crystal  space group  case  theory  remark  result
ordered Si0.5Ge0.5SbSe3  R-3, No. 148  R-3 ordering, 100% unlike pairs  rev-vdW-DF2  -  volume per atom 27 Å3/atom
GaLi2Se2Te2Tl  P1, No. 1  -  revPBE0  -  computed energy gap 1.2 eV
CrRh5  P4/mmm, No. 123  -  LDA  doubtful: it includes the strain energy of another functional's geometry  formation enthalpy 0.0 eV per atom
CaO6Ta2  C2/m, No. 12  -  HSE  -  computed minimum direct band gap 5.821 eV